formula & symmetry & case & functional & remark & result \\
\hline
cubic Ge₇C & P4̄3m & - & DFT-PBE & - & density 5.258 g/cm³; mean distance to the nearest neighbour 2.256 Å; lattice constant a 5.478 Å; mean distance from the Ge site to its first shell of neighbours 2.380 Å \\
orthorhombic Ti₂Pb₄Sb₂O₁₃ & Imm2 & under biaxial strain of +0.75% in the (100) plane & DFT-PBE & - & mean electron mass 0.32 electron masses \\
orthorhombic SnMg₆Sb & Amm2 & - & DFT (LDA) & - & energy of formation -0.1 eV per atom \\
L12 La3In & Pm-3m & - & DFT (r2SCAN) & - & bulk modulus 40 GPa \\
trigonal Ge₄SnC₃ & P3m1 & - & GFN1-xTB (tight binding) & without LO-TO splitting & top optical phonon 864 cm⁻¹ \\
monoclinic Ti₃NbO₈ & P2/m & - & SevenNet-l3i5 (machine-learned potential) & - & volume 11 Å³ per atom \\
PbMnTe2 & C2/m & - & MACE-MPA-0 (machine-learned potential) & - & energy of formation -0.2 eV per atom \\
RbZrFeAs2 & I-4m2 & spins alternating (110) planes & DFT (LDA) & doubtful & density of states within about 0.4 eV of the Fermi level 0.770 states/eV per atom \\